Computed values

According to r2SCAN shifted to the HSE06 gap, Cs₂RbIF₆ (space group P1̄) has a long-wavelength index of refraction of 1.56, an electronic part of the relative permittivity (εel) of 2.43, a RI at 589 nm of 1.58, a double refraction at long wavelengths of 0.134, a double refraction for 589 nm light of 0.144 and a νd of 47.

At the DFT-r2SCAN level, Ca₂LaAu₃ (space group Cmmm) shows a modulus of the lanthanum nuclear quadrupole coupling e²Qq/h of 18.9 MHz and a highest La NQR frequency of 4.04 MHz.